Computed values

Compound	Space group	System	Theory	²⁷Al quadrupolar coupling constant [MHz]	η_EFG	Site spin magnetisation (Voronoi-cell integration) [electrons]	N_p↑ − N_p↓ in the atom's PAW sphere [electrons]	d contribution to the site's PAW-sphere spin magnetisation [electrons]
wurtzite AlN	P63mc	Hf on Al's site next to Sc on Al's site, charge 0, spin 1/2, about C1 symmetry, nucleus: Al with 4 N at 1.86 to 1.92 Å, 3.05 Å from the atom with the most spin	hybrid DFT (HSE06)	3.30	0.65	0.087	0.008	0.010